formula & case & theory & Pd IAO atomic charge [e] & IAO-derived net charge of bound SO$_4$ [e] & IAO charge on the hydroxide ligand [e] & mean net charge per inner-sphere water molecule in the intrinsic atomic orbital basis [e] & max q$_{IAO}$(H) [e] \\
\hline
[Pd(SO$_4$)(OH)(H$_2$O)$_2$]⁻ dissolved in water & square planar, singlet, ligand bound by 1 sulfuryl O; ligand, in any protonation state: sulfate & ωB97M-V/SMD//B3LYP-D4 with no outer waters & 0.97 & -1.61 & -0.60 & 0.12 & 0.445 \\